Computed values

* HfSiO4 in I41/amd, Si on Hf's site, charge 0, atom: Si with 5 O at 1.77 to 1.89 Å and 1 Si at 2.57 Å, part of the defect: PBEsol ΔSCF on r2SCAN geometries (remark: such values missed their lab check; the frozen core may make Si's shifts 10 to 20% too large) Si 2p core-level shift relative to the perfect crystal 2.30 eV